First-principles data

Formula, Space group, System, Theory, Surface energy γ [J/m2]
La2N, R-3m, (10-17) surface, DFT-r2SCAN, 0.7